[ωB97X-D3(BJ)] gaseous MgCp(OSiMe3)⁻, doublet, anion of: (cyclopentadienyl)(trimethylsiloxo)magnesium: shortest distance from the central magnesium atom to a ligand carbon atom = 2.455 Å, maximum Mg–C distance (central atom to ligand) = 2.511 Å, distance between Mg and O = 1.882 Å, ∠Cp–Mg–O = 125 degrees